Q: What does r2SCAN give for a complex of N in an interstitial position and N in an interstitial position in 4H-silicon carbide (4H host, defect of charge 0 at the C site having 4 Si atoms 1.89 Å away) (remark: such values missed their lab check)?
A: The initial-state shift in C 1s core-electron binding energy (ΔCEBE) from its perfect-crystal value, for a single atom 3.5 Å from the defect center is -0.15 eV and the initial-state shift in C 1s core-electron binding energy (ΔCEBE) from its perfect-crystal value, for a single atom 4.9 Å from the defect center is -0.34 eV.

Task: estimate the r2SCAN result for a complex of substitutional N and substitutional B in cubic diamond (carbon) (net charge 0 e) (remark: such values missed their lab check).
Answer: mean initial-state C 1s binding energy shift of 3 atoms at 1.9 Å from the defect centre, relative to the pristine crystal 1.28 eV, mean initial-state C 1s binding energy shift of 3 atoms at 2.0 Å from the defect centre, relative to the pristine crystal -1.34 eV, mean initial-state C 1s binding energy shift of 2 atoms at 2.6 Å from the defect centre, relative to the pristine crystal 0.20 eV, mean C 1s BE shift vs. defect-free bulk in the initial-state approximation (3 atoms 3.2 Å from the defect centre, lower-valued of 2 groups at this distance) -0.26 eV and initial-state C 1s core-level binding energy shift relative to the pristine crystal, averaged over 3 atoms at 3.2 Å from the defect center (higher value of 2 inequivalent site types at that distance) 0.26 eV